DFT results

PBE+D3(BJ) predicts that CdHgCl2Br2 in No. 11 (+1.6% uniaxial strain along [010], other dimensions held) has a CBM effective mass of 0.35 m₀. DFT-LDA predicts that K2BiAsSnS6 in P3 (+2% biaxial strain in the (0001) plane) has a CBM effective mass of 0.71 m₀.